Simulation summary

- bare Mo(110), band of the C-H stretch of CH2 bonded to C and three Mo (the lower in wavenumber of 2 such; one mode per cell) at the reacting site after the step Et* → CH2=CH2* + H* (earlier: Et is adsorbed alone), 1.1 nm² cell: rev-vdW-DF2 (remark: not checked against measurements; the product may have lower forms) IR intensity per cell with the field normal to the surface 0.4 km/mol
- the aqueous oxidation of the Si-C bond of Si(OH)2F-CH3 (a cluster model of a low-k organosilicate) by H2SO5, 3 further explicit waters, etchant at 1 mol/L, its parts already together, multistep oxidation: PBE0-D3(BJ)/SMD//B3LYP-D4 (remark: this method missed its lab check; the change with temperature is unreliable) per-bond log10 TST rate (rate in s⁻¹) for 1 M preassociated etchant at T = 80 °C -7.3, per-bond log10 TST rate (rate in s⁻¹) for 1 M preassociated etchant at T = 130 °C -6.0
- hydrogen-terminated silicon (111) surface (one H per topmost atom) after uptake of 1.7 HF per square nanometer, recoil ejection of H from the surface, kick along the outward normal to the H atom, which has 1 H-Si bond to the surface and is outermost, 1.15 nm² cell at 0 K, one trajectory after a recoil of 4.474 eV: r2SCAN molecular dynamics restoring force on H at 1.88 fs 2.29 eV/Å, restoring force on H at 4.05 fs 2.80 eV/Å, restoring force on H at 6.83 fs 1.79 eV/Å, restoring force on H at 10.54 fs 0.80 eV/Å, restoring force on H at 16 fs 0.33 eV/Å
- the aqueous cleavage of the Si-Sb bond of Si(OH)3-SbH2 (a cluster model of antimony-doped silicon) by HF, 3 further explicit waters, etchant at 1 mol/L, associative path: PBE0-D3(BJ)/SMD//B3LYP-D4 (remark: this method missed its lab check) Gibbs energy ΔG of the post-reactive complex relative to the reactants at infinite separation (25 °C) -76.3 kJ mol⁻¹
- amorphous Ga2O3, O atom (neighbours Ga at 1.79 Å (which has 4 O), Ga at 1.82 Å (5 O)), defect-free, quenched sample 6, 1 eV broadening, energy scale calibrated to ZnO's measured peak: r2SCAN with a full core hole (remark: such values missed their lab check; a learned potential made the glass) onset energy of the oxygen K-edge NEXAFS spectrum at the 0.25 Mb level 531.83 eV, centroid energy of the O K-edge absorption spectrum between 528 and 548 eV 538.56 eV, O K-edge NEXAFS peak position (1st of 2) 536.4 eV, position of the 2nd of 2 oxygen K-edge absorption peaks 538.6 eV
- baddeleyite (zirconia), V_{O}–Mg_{Zr} complex, charge -1, spin 1/2, on the O site with 3 Zr at a mean 2.09 Å, about C1 symmetry, nucleus: Zr with 6 O at 2.04 to 2.26 Å, with the most spin: HSE06 (remark: hardly checked against measurements for such a metal; much of the isotropic part may be the PAW potential's error; the isotropic part is numerically unsure by about 3 MHz; the orbital term is left out, and may be large; the isotropic part lacks core polarization) ⁹¹Zr hyperfine interaction tensor eigenvalue closest to zero -73.4 MHz, A(⁹¹Zr) principal value (middle in magnitude) -88.0 MHz, ⁹¹Zr hyperfine interaction tensor eigenvalue of greatest magnitude -128 MHz
- perovskite GdScO3, (110) film at -2% biaxial strain, space group Pnma, pseudocubic axes a ≤ b: PBEsol (remark: the same calculation in r2SCAN+rVV10 missed its lab check; r2SCAN+rVV10 missed a lab check of how strain shifts anatase's soft mode) polar soft-mode frequency ωSM along a 166 cm-1, soft TO mode frequency for E ∥ b 166 cm-1, c-axis soft-mode frequency 125 cm-1, soft-mode share of the a-axis lattice permittivity 0.28, soft-mode fraction of the ionic dielectric constant along b 0.28, fraction of the c-axis ionic permittivity due to the soft mode 0.65
- zinc-blende indium phosphide (F-43m, No. 216), Pd_{In}, net spin 2 μB at charge -1 and 1 μB at charge -2: r2SCAN (remark: the spin is unsure; one charge would lose its carrier to a band) mass-weighted lattice relaxation ΔQ between the -1 and -2 charge states 2.87 amu^½ Å, maximum atomic displacement between charge states -1 and -2 0.10 Å
- amorphous indium gallium zinc oxide with an atomic ratio of In:Ga:Zn = 1:4:1, Ga atom (bonded to 4 O; 3.21 Å from the defect) at interstitial H (charge -1; as H on metal; nearest metals Ga at 1.6 Å, Zn at 2.7 Å, Ga at 3.1 Å, Ga at 3.2 Å and Zn at 3.3 Å): LAK on r2SCAN geometries (remark: such values missed their lab check; a learned potential made the glass; usually not the lowest form at this charge) ⁷¹Ga quadrupole coupling constant (C_Q) -8.9 MHz
- zinc-blende SiGe (F-43m), interstitial F next to interstitial O, an ordered alloy, charge +1, Cs symmetry, local vibrational mode: the 2nd highest of 5, mainly a stretch of Si-F: HSE06 at r2SCAN's lattice ω_harm (64-site cell, 1 k-point) 694 cm-1
- amorphous SiOCN network in which 11% of the atoms are hydrogen (simulation cell Si40O40N18C10H14), reaction Si-O + H2S → Si-SH + H-O of one molecule with one Si-O bond, at one 1.61 Å bond picked as typical, with the attacked Si bonded to 2 O, 1 N and 1 C, and the leaving O to 2 Si at an angle of 152° to the bond: PBE0-D3(BJ) on r2SCAN+rVV10 geometries (remark: the glass is a bond-switching model; the attacked bond doesn't fully break) calculated Eg(Γ) at the transition state 5.57 eV, calculated supercell band gap at Γ in the product state 5.47 eV
- single Bi atom adsorbed on Fe(100): transition-state theory on RPBE (remark: the same calculation in r2SCAN+rVV10 missed its lab check on barriers) site-to-site jump frequency per path along the easiest direction at 25 °C 9.0 s⁻¹, site-to-site jump frequency per path along the easiest direction at 100 °C 1800 s⁻¹, site-to-site jump frequency per path along the easiest direction at 250 °C 740000 s⁻¹, site-to-site jump frequency per path along the easiest direction at 400 °C 2.1e+07 s⁻¹